Simulation summary

## normal spinel magnesium aluminium oxide, (110) slab, top layer a half-occupied layer of Al, then O, from the bulk band edges
r2SCAN results
E_vac − E_CBM: 1.08 eV